Calculated properties

Within G0W0 with the Bethe-Salpeter equation (from r²SCAN), orthorhombic Li3TaO4 (Pmn21, #31) is found to have an energy of the lowest direct exciton by G0W0 and the Bethe-Salpeter equation of 6.87 eV and a calculated binding energy of the exciton that the optical gap counts of 1.36 eV.
tetragonal Rb2Mn2HCl5 (P4/mmm, #123) was studied in r²SCAN+U, where its calculated band gap equals 3.92 eV.
As measured, Cr2O3 (R-3c) has a band gap of 3.4 eV. Cr2O3 (R-3c) (double counting: following, kelvin: 600) was studied in PBEsol+DMFT at 600 K, paramagnetic, where its paramagnet's gap by DMFT equals 2.3 eV, its paramagnet's largest lasting local moment along one axis by DMFT equals 2.9 μB and its largest instantaneous local moment along one axis by DMFT equals 3.04 μB.
orthorhombic Cs2RbOsO6 (Fmm2, #42) was studied in r2SCAN meta-GGA, where its net magnetic moment equals 0.10 μB per atom.
Within r2SCAN meta-GGA, Rb2PdF6 (P63mc) is found to have an energy to give off F2 of 4.43 eV per molecule and a mass that the first step gives off as F2 of 9.7 %.
Within r²SCAN+rVV10, monoclinic Cs2BaNb4Se12 (Cm, #8) is found to have a net magnetic moment of 0.00 μB per atom.
Within r2SCAN meta-GGA, orthorhombic UTaO5 (Pma2, #28) is found to have a net magnetic moment of 0.00 μB per atom.
Measurements on BeF2 (amorphous, glass) find a density of 1.99 g/cm³. Measurements on BeF2 (phase not stated) find a cohesive energy of 5.13 eV per atom (heats of formation). tetragonal BeF2 (I-4m2, #119) was studied in DFT (PBE), where its density equals 1.37 g/cm³, its energy above competing phases equals 12 meV/atom and its cohesive energy equals 5.26 eV/atom.
Within DFT (PBEsol), orthorhombic Li4Ag2In (Fmm2, #42) is found to have a net magnetic moment of 0.00 μB per atom.
Within r²SCAN+rVV10, trigonal Li2C12ICl (P3, #143) is found to have a volume of 13.3 Å³ per atom.
BaSe2 (P63/mmc) was studied in r2SCAN meta-GGA, where its electronic permittivity by r2SCAN equals 4.53.
YGe3 (Cmcm) was studied in DFT (PBE), where its density equals 6.08 g/cm³, its energy above competing phases equals 17 meV/atom, its cohesive energy equals 4.31 eV/atom and its states at Fermi level equals 0.33 per eV per atom.
monoclinic K3Gd2Ir2O8 (P2, #3) was studied in r2SCAN meta-GGA, where its formation energy equals -1.98 eV per atom.
Within r2SCAN meta-GGA, orthorhombic Sm4Mg13Ni4Cd3 (Cmmm, #65) is found to have a volume of 21.3 Å³ per atom.
tetragonal KMn4P3 (P4/mmm, #123) was studied in r2SCAN meta-GGA, where its volume equals 19.9 Å³ per atom.
Measurements on LiMnAs (P4/nmm) find a Néel temperature of 374 K. Within r²SCAN fit to orders, Monte Carlo, LiMnAs (F-43m) (transition: Néel) is found to have a Néel temperature by the fit to orders of 125 K.